Calculated properties

formula & system & functional & remark & result \\
\hline
the reaction Ta((CH3)3CN)(N(CH3)2)(NH2)* → Ta((CH3)3CN)(N(CH3)2)* + NH2* on N-terminated ε-TaN(10-11) & - & optB88-vdW//rev-vdW-DF2 & this method puts whole depositions too far uphill & surface reaction energy ΔE, each adsorbate in its own cell -0.27 eV \\
bare TiN(100) surface & ordered monolayer of the alkyne C10H18 (R-C≡CH → RCC* + ½ H2, R = octyl), 3.74 molecules per nm², 1 per cell & rev-vdW-DF2 & not checked against measurements & average reaction energy per adsorbate (uncoated surface and gas as reference, negative = favourable) -0.90 eV; monolayer formation energy per unit area from the uncoated surface and the gas (negative if favourable) -3.4 eV/nm²; WF of the uncoated surface 3.20 eV \\
aqueous cleavage of the Si-H bond of Si-H at a corner of a ten-atom cage cut from silicon and capped with H, as on a (111) face (a cluster model of silicon) by F⁻ & 3 further explicit waters, etchant at 1 mol/L, an alternative to the lowest path found, associative path & LC-ωPBE-D3(BJ)/SMD//B3LYP-D4 & this method missed its lab check & overall free-energy barrier ΔG‡ (25 °C, largest climb from the reactants or any earlier minimum) 163.2 kJ/mol \\
bare tetragonal W2N(001), of the β-Mo2N type & reaction aniline → NHPh* + H* (by N-H scission, on the surface's metal atoms), 1.46 nm² cell & r2SCAN+rVV10 & this method missed its lab check on barriers; the slab has a lower form & barrier height measured from the adsorbed state 0.88 eV; TS energy relative to separated reactants -2.65 eV \\
near-interfacial (V_O + N) defect in the a-Al$_2$O$_3$/bixbyite In$_2$O$_3$(001) heterostructure & 2.4 Å into the bixbyite In2O3 from interface 1 & TASK & one site in one model; the same calculation in HSE06 missed its lab check & charge-transition level (+3/0) above the valence band edge of bixbyite In$_2$O$_3$ 0.75 eV; charge-transition level (0/-1) above the valence band edge of bixbyite In$_2$O$_3$ 1.23 eV \\
amorphous SiO$_2$ with 4.1×10¹⁴ OH/cm² & reaction O-H* + Mo(NtBu)2(NMe2)2 → O-Mo(NtBu)2(NMe2)* + HNMe2 (Mo(NtBu)2(NMe2)2 = bis(tert-butylimido)bis(dimethylamido)molybdenum) at a full inhibitor layer of butylphosphonic acid (bound by BuPO3H2 + OH* → PC4H10O3* + H2O; 3.4 per nm²), 1.45 nm² cell, gas at 10 Pa & transition-state theory on HSE06-D3(BJ)//r2SCAN+rVV10 & not checked against measurements; from a constrained structure, not a true saddle; one patch of a glass that a learned potential made; the slab has a lower form; with estimated vibrations & common logarithm of the forward reaction rate coefficient (per second, from the adsorbed state) at 250 °C -43.4 \\
c-AsB & Cr$_{B}$ & r2SCAN with HSE06 band edges & less sure for a partly filled d or f shell; this method missed its lab check & trap level E$_t$ − E$_v$ (1+/0) 0.64 eV; trap depth E$_c$ − E$_t$ (1+/0) 1.19 eV \\
an isolated pair of neutral Pd and Tl atoms & lowest electronic state found, classical scattering by the repulsive part of the potential, Tl striking Pd at rest, by laboratory energy & scalar-relativistic r2SCAN & not checked against measurements & nuclear stopping power per unit atomic number density at 292 eV 750 eV Å²; nuclear stopping power per unit atomic number density at 876 eV 1470 eV Å²; nuclear stopping power per unit atomic number density at 2921 eV 2820 eV Å²; nuclear stopping power per unit atomic number density at 8762 eV 4770 eV Å² \\